According to DFT-r2SCAN, WTaB2 (space group Amm2) has a main component Vzz of the EFG tensor at Ta of 3.14 ×10²¹ V/m², an EFG asymmetry parameter η at the Ta site of 0.04, a magnitude of e²qQ/h at the Ta site of 241 MHz, a highest-frequency Ta NQR line of 51.6 MHz, a main component Vzz of the EFG tensor at W of -8.44 ×10²¹ V/m² and an EFG asymmetry parameter η at the W site of 0.68.
According to DFT-r2SCAN, Al5Co6Mn (space group Cmmm) has a manganese 3d density of states at the Fermi energy per eV per manganese atom of 0.45, a cobalt 3d density of states at the Fermi energy per eV per cobalt atom of 0.48 and an aluminum 3p density of states at the Fermi energy per eV per aluminum atom of 0.13.